Computed values

otherwise hydrogen-covered silicon (110) face, band of the antisymmetric C-H stretch of CH3 bonded to Si (2 modes per cell) at the reacting site after the step Ga(CH3)3(g) → Ga(CH3)2* + CH3* (at two bonded surface atoms (bare Si and bare Si)), 1.3 nm² cell
functional: DFT-PBEsol
remark: not checked against measurements; the product may have lower forms
per-cell infrared absorption intensity for light polarized normal to the surface: 0.0 km/mol

amorphous InGaZnO4 with 6.9 OH per nm², band of the Al-O stretch of OH bonded to Al (mixed with the skeletal bend at Ga bonded to five O; the lower in wavenumber of 2 such; one mode per cell) at the reacting site after the step O-AlMe(OiPr)* + H2O → O-Al(OH)(OiPr)* + CH4 (earlier: AlMe2(OiPr) monomer binds at O-H and loses Me as CH4), 1.2 nm² cell
functional: r2SCAN+rVV10
remark: not checked against measurements; one small patch, and a learned potential made the glass; the product may have lower forms
per-cell infrared absorption intensity for light polarized normal to the surface: 3.0 km/mol

α-cristobalite SiO2(101) with 4.9 single silanols per nm², band of the symmetric Ru-C stretch of C bonded to O and Ru (one mode per cell) at the reacting site after the step O-H* + RuCpEt(CO)2 → O-Ru(C5H5)(CO)2* + C2H6, 1.6 nm² cell
functional: DFT-PBEsol
remark: not checked against measurements; the product may have lower forms; less sure, as it couples to atoms that were held
per-cell infrared absorption intensity for light polarized normal to the surface: 0.0 km/mol

H:Si$_{0.5}$Ge$_{0.5}$(100)-2×1 with both atoms of every dimer singly H-terminated, band of the Ge-H stretch of GeH bonded to Ge and two Si (one mode per cell) at the reacting site before the step Si-H* + Hf(NEtMe)4 → Si-Hf(NEtMe)3* + HNEtMe, 1.2 nm² cell
functional: r2SCAN+rVV10
remark: not checked against measurements; one random arrangement of the alloy
per-cell infrared absorption intensity for light polarized normal to the surface: 16 km/mol